Calculated properties

## monoclinic CaCs₂SSe₃Zn₂ [Cm, monoclinic]
r²SCAN results
cell volume per atom: 29 Å³ per atom

## tetragonal TeZr₃(110) [P4/mmm, tetragonal], d_slab = 5.2 Å
r2SCAN+D3(BJ)-ATM results
work function φ: 3.7 eV

## tetragonal GaGeIr₂La [P4/nmm, tetragonal], neutral native Ga interstitial (Gaᵢ), 30-atom simulation cell, with respect to the elemental phases
PBEsol results
defect formation enthalpy ΔHf: 2.6 eV

## rhombohedral Ga₂Hf₅N₃ [R-3m, rhombohedral], neutral Hf vacancy (V_{Hf}) (site 3 of 3), 40-atom simulation cell, with respect to the elemental phases
PBEsol results
defect formation enthalpy ΔHf: 2.9 eV

## hexagonal Mo₂Ru₃W [P-6m2, hexagonal]
HSE06 results
mean density of states in a window of roughly ±0.2 eV centred on EF: 0.636 states/eV per atom

## monoclinic Ge₂O₆Zr [C2/c, monoclinic], Y dopant on a Zr site (Y_{Zr}), 1/4 substitution
r²SCAN results
lattice parameter along the a axis: 10.35 angstrom
unit-cell parameter b: 9.428 angstrom
lattice parameter c: 5.667 angstrom
mean distance between the dopant and its 6 nearest neighbours: 2.251 angstrom
ΔV_atom/V_atom: 2.019 %

## hexagonal H₃Tm [P6₃/mmc, hexagonal], Sr dopant on a Tm site (Sr_{Tm}), 1/6 substitution
r²SCAN results
remark: doubtful
mean density of states in a window of roughly ±0.4 eV centred on EF: 0.110 states/eV per atom

## Ni3InSnSe2 [R-3m], neutral Sn vacancy, 28-atom cell, from the pure elements
HSE06 results
remark: doubtful: it includes the strain energy of another functional's geometry
defect formation enthalpy ΔHf: 1.5 eV

## orthorhombic C₃MoY₃ [Cmcm, orthorhombic]
LDA results
mean density of states in a window of roughly ±0.4 eV centred on EF: 0.417 states/eV per atom

## monoclinic ordered In₀.₆Ga₀.₄As(100) [C2, monoclinic], d_slab = 18.7 Å
PBEsol results
E_surf: 0.9 J/m²

## hexagonal TeZn [P6₄22, hexagonal], Mg dopant on a Zn site (Mg_{Zn}), 1/12 substitution
PBEsol results
substitution energy E_sub: -0.9 eV

## rhombohedral AgCu₅Ni(11-20) [R3m, rhombohedral], d_slab = 5.2 Å
EAM (force field) results
E_surf: 1.5 J/m²